Simulation summary

Formula  Symmetry  System  Theory  Remark  Result
Ga4LaTi2  -  (100) surface slab, ~14 Å thick, indexed on the ordered crystal's axes, outermost Ga replaced by In  HISS  -  density of states within about 0.2 eV of the Fermi level 0.782 states/eV per atom
VNi3  -  (10-10) film, about 8 Å thick, with Co for the outermost Ni  BEEF-vdW  doubtful  density of states within about 0.2 eV of the Fermi level 0.891 states/eV per atom; spin polarisation near the Fermi level -31.09 %; largest spin moment on one atom 1.416 μB
FeTi2  I4/mmm, #139  -  rev-vdW-DF2  -  density of states within about 0.2 eV of the Fermi level 1.181 states/eV per atom; mean Fermi velocity 2.427 10⁵ m/s
BaIr2PdGa4  R-3m  (11-20) surface, 6.4 Å film  BEEF-vdW  doubtful  density of states within about 0.2 eV of the Fermi level 0.624 states/eV per atom